Task: estimate the B2GP-PLYP-D3(BJ)//ωB97X-D3(BJ) result for the gas-phase ion-pair formation e⁻ + Et2O → CH3CH2OCH2⁺ + CH3⁻ + e⁻ (parent molecule: diethyl ether) (remark: not checked against measurements).
Answer: thermochemical threshold energy at 0 K 10.36 eV

Task: estimate the rev-vdW-DF2 result for the reaction Al(C2H5)2(acac)* → Al(C2H5)(acac)* + C2H5* on Al-terminated RuAl(100) (acac: acetylacetonate) (remark: this method puts whole depositions too far uphill).
Answer: reaction energy (each species adsorbed separately) -0.11 eV

Task: estimate the PBEsol result for the band of the bend of OH bonded to Hf and Si (one mode per cell) at the reacting site before the step O-HfCl3* + H2S → O-HfCl2(SH)* + HCl (earlier: HfCl4 binds at O-H and loses Cl as HCl) on (101) surface of α-cristobalite SiO₂ with 4.9 Q³ silanols/nm² (cell area 1.6 nm²) (remark: such values missed their lab check in r2SCAN+rVV10).
Answer: harmonic wavenumber 1142 cm-1

Task: estimate the ωB97M-V//ωB97X-D3(BJ) result for the gas-phase dissociation SiMe3(tBu) → SiMe2(tBu) + CH3 (remark: not checked against measurements).
Answer: bond dissociation energy at 0 K 4.03 eV

Task: estimate the r2SCAN with a full core hole result for an O atom (neighbours Zn at 1.96 Å (which has 4 O), In at 2.17 Å (6 O), In at 2.26 Å (6 O), In at 2.28 Å (6 O)) in amorphous In-Ga-Zn oxide (In:Ga:Zn = 5:1:3) (defect-free, quenched sample 1, 1 eV broadening, energy scale calibrated to ZnO's measured peak) (remark: not checked against measurements; a learned potential made the glass).
Answer: peak cross-section of the O K-edge absorption (1st of 3 peaks) 1.37 Mb, peak cross-section of the O K-edge absorption (2nd of 3 peaks) 0.66 Mb and peak cross-section of the O K-edge absorption (3rd of 3 peaks) 0.56 Mb

Q: What does r2SCAN give for Ga substituting for Ni at the (110) antiphase boundary in cubic NiAl (Pm3̄m, cubic) (displacement vector 1/2[11̄1], after lateral displacement from the ideal structure)?
A: The distance from Ga to its nearest atom (on the site nearest the fault plane) is 2.484 Å, the Bader charge of Ga (far from the fault) is -1.26 e, the distance from Ga to its nearest atom (far from the fault) is 2.576 Å and the relaxation volume (far from the fault) is 6.3 Å³.

Task: estimate the HSE06 on r2SCAN geometries result for an O atom (bonded to 3 Ga; 2.92 Å from the defect) at an O vacancy holding one H (charge +1; as H on metal; the missing O was bonded to 1 In and 2 Ga; nearest metals Ga at 1.8 Å, In at 2.1 Å, Ga at 2.8 Å, Ga at 3.2 Å and Ga at 3.2 Å) in amorphous In-Ga-Zn oxide (In:Ga:Zn = 1:3:2) (remark: such values missed their lab check; a learned potential made the glass).
Answer: quadrupole coupling C_Q of ¹⁷O 5.27 MHz

Q: What does DD-r2SCAN give for the Zn_Ge defect in diamond-cubic Ge (Fd3̄m, cubic) (ground-state configuration in each charge state)?
A: The isotropic principal value of the elastic dipole (positive if it expands the crystal) (charge -2, Fermi level at the valence band top) is 0.9 eV.

Q: What does PBE0-D3(BJ)/SMD//B3LYP-D4 with no outer waters give for the aqueous conversion of [Zn(C2H6O7P2)(H2O)4] (octahedral, singlet, ligand bound by 2 phosphoryl O, protonated at alcohol O and phosphoryl O ×2) to [Zn(C2H6O7P2)(H2O)3] (trigonal bipyramidal, singlet, ligand bound by 2 phosphoryl O, protonated at alcohol O and phosphoryl O ×2) (balanced by liquid water; ligand, in any protonation state: 1-hydroxyethane-1,1-diphosphonate) (remark: not checked against measurements)?
A: The standard Gibbs energy change at 25 °C is -6.2 kJ/mol.

Task: estimate the RPBE result for 6-atom ruthenium cluster on the (111) surface of copper (before reaction with the surface) (remark: the same calculation in r2SCAN+rVV10 missed its lab check; its magnetic state differs between methods).
Answer: energy of the heaped or upright form less the flat-lying form 0.85 eV

Q: What does r2SCAN give for a Zn atom (with a share of the trapped electrons; neighbours O at 2.02, 2.03 and 2.10 Å; nearest metal Ga at 2.52 Å; 1.68 Å from the defect) at an O vacancy (charge 0; the missing O was bonded to 1 Ga and 2 Zn; nearest metals Ga at 1.6 Å, Zn at 1.7 Å, Zn at 2.4 Å, Zn at 2.8 Å and Zn at 2.8 Å) in gallium zinc oxide (amorphous, 1 Ga per 5 Zn) (remark: such values missed their lab check; a learned potential made the glass)?
A: The quadrupole coupling C_Q of ⁶⁷Zn is 11.1 MHz and the field-gradient asymmetry η is 0.33.

Q: What does r2SCAN give for Sc-doped polar orthorhombic Hf₀.₅Zr₀.₅O₂ (Pca2₁) with Sc on 6.25% of cation sites and charge-compensating vacancies on 1.56% of O sites (polar-phase (001) in-plane lattice, ε_∥ = -3%, this phase in its lowest-energy epitaxial orientation, single quasirandom Hf₁₅Zr₁₅Sc₂O₆₃ supercell) (remark: not checked against measurements)?
A: The energy relative to the polar Pca21 film is -60.9 meV per formula unit.